DFT results

SnPt₃S₄Se₄ (P3m1, No. 156), at p = 0.5 GPa by HSE06+D3(BJ) -> calculated Eg^dir 1.262 eV
ordered Hg₀.₂Cd₀.₈Se₀.₄Te₀.₆ (R3m, No. 160) by HSE06 -> calculated Eg^dir 0.762 eV
PF₃ (Ama2, No. 40) by rev-vdW-DF2 -> electron effective mass 2.13 m₀
ScInSe3 (P2/m) by SevenNet-0+D3(BJ) (machine-learned potential) (remark: without LO-TO splitting) -> maximum zone-center phonon frequency (no LO-TO splitting) 302 cm⁻¹
Bi₈O₈Te₃S (P4/mmm, No. 123), +1.5% shear, axes [110] and [001] by PBEsol -> electronic density of states near the Fermi level (within about 0.4 eV) 0.043 states/eV per atom, ΔE vs. the undeformed cell 0.310 meV atom⁻¹, τ 0.346 GPa
IrAgCu₂Al₄ (P3m1, No. 156) by HSE06 (remark: doubtful: it includes the strain energy of another functional's geometry) -> formation energy per atom -0.43 eV/atom
K₂BaPtO₄ (I4̄m2, No. 119), +1% equibiaxial strain in (001) by r2SCAN -> lattice parameter along the a axis 6.363 Å, unit cell dimension c 6.950 Å, ρ 5.601 g cm⁻³, average nearest-neighbor distance ⟨dNN⟩ 2.245 Å, d_min(K–first shell) 2.565 Å, distance from K to its farthest first-shell neighbor 2.860 Å
YIn2Ga2Sb5 (Immm) by r2SCAN -> volume per atom 27.1 Å3/atom
Sc₆Ru₃Pd₂ (Immm, No. 71) by SOGGA -> electronic density of states near the Fermi level (within about 0.4 eV) 0.508 states/eV per atom
KScTe4 (P4/nbm) by r2SCAN -> arithmetic mean of the Voigt and Reuss shear moduli 18.21 GPa, Hill Young's modulus EH 45.69 GPa, elastic stiffness c11 67.87 GPa, elastic stiffness c12 47.42 GPa, elastic stiffness c13 9.95 GPa, elastic stiffness c33 38.53 GPa
GeSiO₃ (P2/c, No. 13) by DD-RSH-CAM -> calculated band gap 5.66 eV
cubic SrSnO₃, +3% equibiaxial strain in (111) by HSE06 -> electron effective mass 0.21 m₀
Ca₂MoO₅ (C2, No. 5), -0.75% equibiaxial strain in (001) by mTASK -> calculated Eg^dir 4.129 eV
CsTlRuF6 (F-43m) by WC (remark: doubtful: it includes the strain energy of another functional's geometry) -> formation energy per atom -2.05 eV/atom
VMo₈ (I4/mmm, No. 139), ε_biax = +2.4% in the (001) plane, all other strains zero by r2SCAN -> average nearest-neighbor distance ⟨dNN⟩ 2.746 Å, d_min(V–first shell) 2.745 Å, distance from V to its farthest first-shell neighbor 2.745 Å
HoIr₃Cu₂ (P6/mmm, No. 191), using the HoCo₃Cu₂ cell parameters by PBEsol (remark: doubtful) -> electronic density of states near the Fermi level (within about 0.2 eV) 1.646 states/eV per atom
Ba₂Pd₆SiAs (R3̄m, No. 166) by HSE06 -> electronic density of states near the Fermi level (within about 0.2 eV) 0.371 states/eV per atom, arithmetic mean of the Voigt and Reuss shear moduli 24.15 GPa, Hill Young's modulus EH 66.45 GPa, elastic stiffness c11 133.9 GPa, elastic stiffness c12 70.73 GPa, elastic stiffness c13 68.31 GPa
ZrTiVS₆ (Cm, No. 8) by HSE06+D3(BJ) -> formation energy per atom -1.49 eV/atom
In₂Al₅P₃As₄ (R3m, No. 160) by PET-OMat-S (machine-learned potential) -> volume per atom 23.9 Å3/atom
Sr₃PtIn₃Sn₂ (P6̄2m, No. 189) by HSE06 -> calculated band gap 0.00 eV
U2N3I3 (Pm) by LDA+U -> magnetization M 0.08 μB per atom
C8H8Fe2N8O4S2 (P-1), at 0.5 GPa by PET-OMat-S+D3(BJ) (machine-learned potential) (remark: doubtful: a label or description may not fit the structure that was computed; without LO-TO splitting) -> maximum zone-center phonon frequency (no LO-TO splitting) 3154 cm⁻¹
SrPtGa₆ (P4/mmm, No. 123) by r2SCAN -> formation energy per atom -0.56 eV/atom
Ag2Bi2ZrO4Se2 (I4/mmm) by BEEF-vdW (remark: doubtful) -> hole conductivity effective mass (directional harmonic mean) 0.693 m₀
ordered Mg₀.₁₂₅Hg₀.₅Zn₀.₃₇₅Se (P3m1, No. 156), using the MgHg₄Zn₃S₈ cell parameters by GW (G0W0@r2SCAN) -> calculated Eg^dir 1.083 eV
TaCoNiAl (F4̄3m, No. 216) by PBEsol -> volume per atom 12.8 Å3/atom
BaPbSnBiO6 (F-43m) by HSE06 -> electronic density of states near the Fermi level (within about 0.2 eV) 0.096 states/eV per atom
Mo2Mn (I4/mmm) by r2SCAN (remark: not the ground state) -> electronic density of states near the Fermi level (within about 0.2 eV) 1.048 states/eV per atom, average Fermi velocity 3.308 10⁵ m/s, degree of spin polarisation around EF 41.67 %, maximum local spin moment 3.149 μB
FeOI (P2/c, No. 13) by LDA -> maximum local spin moment 3.131 μB
OsO₄ (I4̄2m, No. 121), at p = 4 GPa by MVS -> hole conductivity effective mass (directional harmonic mean) 3.733 m₀
ordered Cs₀.₄Na₀.₂Li₀.₄Br (P1, No. 1), under uniaxial strain of +1.5% in the [100] direction by r2SCAN (remark: doubtful: the cell's symmetry or starting geometry may have kept it from a lower structure) -> electron effective mass 0.39 m₀
Ga₂AlB₃N₆ (P6̄2m, No. 189) by PET-OMat-S+D3(BJ) (machine-learned potential) -> formation energy per atom -0.11 eV/atom